Calculated properties

formula; system; method; remark; switching barrier [meV per 4-atom cell]
2D Sn₂SeTe (SnS prototype), top Sn+Se, bottom Sn+Te; uniform polarization reversal at fixed lattice; HSE06 on r2SCAN+rVV10 geometries; "not checked against measurements; not at this method's own saddle"; 70.32
an SnS-type monolayer of Ge2SSe (Ge and S above, Ge and Se below); uniform polarization reversal at fixed lattice; DFT (LDA); not checked against measurements; 51.52
SnS-type SiGeSeTe monolayer with an upper Si–Se sublayer and a lower Ge–Te sublayer; uniform polarization reversal at fixed lattice; DFT-r2SCAN; "not checked against measurements; the gap closes away from the polar form, so it's sensitive to the k-mesh"; 747.03